Simulation summary

According to DFT-LDA, Sb substituting for Se (next to 1 Hf and 2 Ta) in TiHf2TaSe8 in C2/m (1 in 24) has a near-Fermi-level density of states (DOS, window half-width ≈ 0.4 eV) of 0.371 states/eV per atom.
At the MS1 level, a neutral vacant tellurium site (site 1 of 2) in rhombohedral La$_{8}$SnSb$_{3}$Te$_{4}$ in R$\bar{3}$m, no. 166 (periodic cell with 32 atoms) shows a near-Fermi-level density of states (DOS, window half-width ≈ 0.4 eV) of 0.478 states/eV per atom.
At the r²SCAN level, lithium substituting for copper in L12 Cu$_{3}$Zn (1/24 substitution) shows a near-Fermi-level density of states (DOS, window half-width ≈ 0.4 eV) of 0.263 states/eV per atom.
At the DFT-LDA level, cubic Cu$_{5}$O$_{8}$ in F$\bar{4}$3m, no. 216 shows a near-Fermi-level density of states (DOS, window half-width ≈ 0.4 eV) of 1.109 states/eV per atom and a maximum local spin moment of 0.002 μB.
At the GGA-PBEsol level, sulfur substituting for selenium in NiAs-type TiSe (1/18 substitution) shows a near-Fermi-level density of states (DOS, window half-width ≈ 0.4 eV) of 0.609 states/eV per atom.
According to r²SCAN+D3(BJ), monoclinic PtTeSe$_{4}$ in C2/m, no. 12 has a near-Fermi-level density of states (DOS, window half-width ≈ 0.4 eV) of 0.351 states/eV per atom.
According to HSE, zirconium substituting for calcium in cubic ordered Ba$_{0.5}$Sr$_{0.25}$Ca$_{0.25}$ in F$\bar{4}$3m, no. 216 (1/8 substitution) has a near-Fermi-level density of states (DOS, window half-width ≈ 0.4 eV) of 1.181 states/eV per atom.
According to GGA-PBEsol, a neutral vacant tin site (7-fold site) in rhombohedral Zr$_{2}$Ni$_{3}$Sn$_{2}$ in R3m, no. 160 (periodic cell with 28 atoms) has a near-Fermi-level density of states (DOS, window half-width ≈ 0.4 eV) of 0.514 states/eV per atom.
According to GGA-PBEsol, monoclinic Ca$_{4}$Co$_{4}$SiGeN$_{2}$ in C2/m, no. 12 has a near-Fermi-level density of states (DOS, window half-width ≈ 0.4 eV) of 0.524 states/eV per atom and an enthalpy of mixing ΔH$_{mix}$ from the Immm end members Ca$_{2}$Co$_{2}$GeN and Ca$_{2}$Co$_{2}$SiN of -0.185 meV per atom.
According to GGA-PBEsol, MgZn2-type KNa$_{2}$ has a near-Fermi-level density of states (DOS, window half-width ≈ 0.4 eV) of 0.562 states/eV per atom.
According to GGA-PBEsol, GdFeO3-type LaTiO$_{3}$ (remark: doubtful) has a near-Fermi-level density of states (DOS, window half-width ≈ 0.4 eV) of 0.478 states/eV per atom.
According to r²SCAN+SOC, cadmium substituting for gold (5-fold site) in tetragonal LaAu$_{3}$In$_{4}$ in P4/mmm, no. 123 (1/12 substitution) has a near-Fermi-level density of states (DOS, window half-width ≈ 0.4 eV) of 0.403 states/eV per atom.
At the r²SCAN+rVV10 level, silver substituting for copper in tetragonal Nb$_{4}$CuSi in P4/mcc, no. 124 (1/8 substitution) shows a near-Fermi-level density of states (DOS, window half-width ≈ 0.4 eV) of 0.819 states/eV per atom.
At the HSE level, Ti substituting for Sc (11-fold site) in Sc6RuP2 in P31m (1 in 18) shows a near-Fermi-level density of states (DOS, window half-width ≈ 0.4 eV) of 0.550 states/eV per atom.
At the rev-vdW-DF2 level, triclinic Y$_{6}$SbP$_{2}$S$_{3}$ in P$\bar{1}$, no. 2 shows a near-Fermi-level density of states (DOS, window half-width ≈ 0.4 eV) of 0.318 states/eV per atom.
At the vdW-DF3-opt2 level, triclinic Pt$_{4}$S$_{2}$Se$_{3}$Te$_{3}$ in P1, no. 1 shows a near-Fermi-level density of states (DOS, window half-width ≈ 0.4 eV) of 0.335 states/eV per atom.